Simulation summary

| formula | space group | method | energy relative to the composition-weighted average of In₅P₄Sb and Ga₅P₄Sb in their Cm forms [meV per atom] |
|---|---|---|---|
| InGa₄P₄Sb | Cm | N12 | 6.053 |